DFT results

According to r²SCAN+rVV10, a single F atom on a freestanding h-BN monolayer with one N vacancy (lower-side approach, landing configuration, relaxed defect asymmetric between its two faces, one called upper) has a height above the mid-plane of the sheet of -1.69 Å, a net atomic charge of F from Bader analysis of -0.86 e, an atomic magnetic moment of F, integrated over the PAW sphere of 0.00 Bohr magnetons, a shortest distance between the guest F and the B atoms of the sheet of 1.36 Å, a maximum displacement magnitude u_max among sheet atoms of 1.10 Å and a total spin magnetic moment of 0.00 Bohr magnetons.
At the r²SCAN+rVV10 level, Nb adatom on free-standing 1H-MoSe₂ monolayer with a MoSe_3 vacancy cut from the upper face, one Mo removed with three of its Se neighbours (landing site for approach from below) (remark: this method missed its lab check) shows a height relative to the layer mid-plane (negative below) of -0.15 Å.